First-principles data

ZnInGeAs3 (space group Cm) / r2SCAN meta-GGA / energy of formation: -0.26 eV/atom
Ba3(PO4)2 (space group R-3m) / r2SCAN+rVV10 / energy of formation: -3.22 eV/atom; vs experiment: formation enthalpy = -998 kcal/mol (298 K)